First-principles data

formula	symmetry	case	theory	result
Co2Al5	P63/mmc	Ga substituting for Co (12-fold site), 1 in 8	r2SCAN	density of electronic states g(E) within roughly 0.4 eV on either side of the Fermi level 0.332 states/eV per atom
NbWSi2C4	P3m1	neutral W vacancy, 32-atom cell, from the pure elements	r²SCAN+SOC	defect formation enthalpy ΔHf 1.95 eV
Ba3Pd3Cu intermetallic	C2/m, monoclinic	-	PBEsol	density of electronic states g(E) within roughly 0.4 eV on either side of the Fermi level 0.400 states/eV per atom; shear modulus (VRH average) 14.89 GPa; VRH-averaged elastic modulus E 39.33 GPa; νH 0.321; isotropic aggregate VP 2.821 km s⁻¹; vt (polycrystal) 1.449 km s⁻¹
BeCu3Se2Te2	C2, monoclinic	-	r2SCAN	density of electronic states g(E) within roughly 0.4 eV on either side of the Fermi level 0.577 states/eV per atom; E_mix (ref. Be2SeTe and Cu2SeTe, both I-42d) 18.25 meV/atom
CaPtP	P63/mmc	(11-20) surface, 6.0 Å film	HSE06	calculated band gap 0.00 eV
AuAg3 intermetallic	Cmcm, orthorhombic	(001) slab, 9.4 Å thick film	PBEsol	density of electronic states g(E) within roughly 0.2 eV on either side of the Fermi level 0.241 states/eV per atom
Sr5Zn6 intermetallic	C2/m, monoclinic	Ga incorporated on the Zn sublattice (site 3 of 3), 1 in every 18 substituted	r²SCAN+D3(BJ)-ATM	substitution energy -0.50 eV
TiRu2Si (titanium ruthenium silicide)	-	(110)-oriented slab, ~15 Å thick, outermost Si replaced by Sn	r2SCAN	work function φ 4.29 eV
HfMoSi (hafnium molybdenum silicide)	Pnma, orthorhombic	neutral missing Mo atom, supercell size: 24 atoms	PBEsol+DMFT	max. long-lived d moment (PM state) 0.107 μ_B; largest equal-time local magnetic moment of any d shell 1.751 μ_B
CuGeAsTe	R3m, rhombohedral	-	HSE06	density of electronic states g(E) within roughly 0.4 eV on either side of the Fermi level 0.190 states/eV per atom
NiAgCu5 intermetallic	I4mm, tetragonal	neutral missing Cu atom (site 4 of 5), supercell size: 35 atoms	PBEsol	density of electronic states g(E) within roughly 0.4 eV on either side of the Fermi level 0.586 states/eV per atom
Pt5SiBi	P4/mmm, tetragonal	neutral Bi-on-Pt antisite (11-fold site), 28-atom host supercell, chemical potentials taken from the elemental phases	PET-MAD-S 1.6 (machine-learned potential)	defect formation enthalpy ΔHf 2.26 eV